DFT results

Mg2Pt3Ge in R-3m
functional: r²SCAN
stiffness coefficient c11: 272 GPa
stiffness coefficient c12: 97.4 GPa
stiffness coefficient c13: 96.7 GPa
stiffness coefficient c33: 297 GPa
stiffness coefficient c44: 41.9 GPa
stiffness coefficient c14: 12.1 GPa

orthorhombic In2SiO5 in No. 58
functional: r²SCAN
stiffness coefficient c44: 43.6 GPa
stiffness coefficient c55: 37.5 GPa
stiffness coefficient c66: 66.4 GPa